## Mg$_{2}$Ca$_{2}$OF$_{6}$ (Pmmn), +1% (001) biaxial strain
HSE06@PBE results
computed band-gap energy: 6.41 eV

## FeSrCO$_{2}$ (P4/mmm), -0.75% uniaxial strain parallel to [001]
CHGNet 0.3.0 (machine-learned potential) results
strain energy E$_{s}$: 0.424 meV/atom
uniaxial stress (tension positive): -2.226 GPa